First-principles data

We ran LDA on Al3Ag2Co in No. 156 (spin-unpolarized) (remark: doubtful: it includes the strain energy of another functional's geometry) and found that its total energy with respect to the ferromagnetically initialised solution is -6.23 meV per Co atom.